Simulation summary

the reaction CHCHCHC* → CCHCHC* + H* on N/Ti-terminated TiN(100) was studied in rev-vdW-DF2 (remark: this method missed its lab check), where its activation energy from the adsorbed reactant equals 1.41 eV. Within rev-vdW-DF2, AlH$_3$Cl* → AlH$_3$* + Cl* on Ru(0001) (remark: this method missed its lab check; DFT didn't follow the whole path) is found to have an activation energy from the adsorbed reactant of 0.78 eV. Within RPBE//rev-vdW-DF2, SiF$_4$(ads) → SiF$_3$(ads) + F(ads) on tetragonal MoSi$_2$(112) (Si termination, Si precoverage 7.3 nm⁻²) (slab area 1.24 × 10⁻¹⁴ cm² per cell) (remark: the search may have missed a lower arrangement of the layer; the reactant is unbound in this method, so this means little) is found to have an activation energy from the adsorbed reactant of 0.96 eV. the reaction RhO(chd)* → RhO* + chd* on Rh(111) (chd: 1,3-cyclohexadiene) was studied in RPBE//rev-vdW-DF2 (remark: DFT didn't follow the whole path), where its activation energy from the adsorbed reactant equals 1.25 eV.